Calculated properties

Within r2SCAN+rVV10, a freestanding sheet of GeSb2SeTe3 (R3m, rhombohedral) (1 ML) (remark: doubtful: it includes the strain energy of another functional's geometry) is found to have a ΔEf of -0.1 eV per atom. Mn2CaSe4 (Fd-3m, cubic) was studied in vdW-DF (remark: not the ground state; doubtful: it includes the strain energy of another functional's geometry), where its ΔEf equals -0.8 eV per atom. cubic ZnSe was studied in r²SCAN (remark: doubtful: it includes the strain energy of another functional's geometry), where its ΔEf equals -0.8 eV per atom. As measured, it has a formation enthalpy of -163 kJ/mol (298 K). Al2Ga2Se3S3 (Cm, monoclinic) was studied in rev-vdW-DF2 (remark: doubtful: it includes the strain energy of another functional's geometry), where its ΔEf equals -0.8 eV per atom. Within PBE, Ti2PdZn (P4mm) is found to have a ΔEf of -0.4 eV per atom. Within PBEsol, ThSbTe (P4/nmm, tetragonal) is found to have a ΔEf of -1.1 eV per atom. Li4AgNa3Se4 (P-43m, cubic) was studied in PBE, where its ΔEf equals -1.0 eV per atom. Cu2Sb-type MnAlGe (P4/nmm) was studied in SevenNet-0 (machine-learned potential), where its ΔEf equals -0.2 eV per atom. In3AlP2Sb2 (Fmm2, orthorhombic) was studied in PBEsol, where its ΔEf equals -0.1 eV per atom. Nb3TaAl4O16 (Immm, orthorhombic) was studied in PBEsol, where its ΔEf equals -2.9 eV per atom. AlIn2GaAs2P2 (Cmm2) was studied in MS2 (remark: doubtful: it includes the strain energy of another functional's geometry), where its ΔEf equals -0.4 eV per atom. Within PET-OMat-S (machine-learned potential), NiCo2SiGe (P-6m2) is found to have a ΔEf of -0.3 eV per atom. Zr2HfN3 (P-3m1, trigonal) was studied in LDA (remark: doubtful: it includes the strain energy of another functional's geometry), where its ΔEf equals -2.4 eV per atom. SrIn3 (P63/mmc, hexagonal) was studied in PBEsol, where its ΔEf equals -0.4 eV per atom. Within PBEsol, chalcopyrite CuInSe2 (I-42d) is found to have a ΔEf of -0.4 eV per atom. In experiments on it, the formation enthalpy is -200 kJ/mol. Within PET-OMat-S (machine-learned potential), Ni4PtFe5 (P4/mmm, tetragonal) is found to have a ΔEf of -0.1 eV per atom.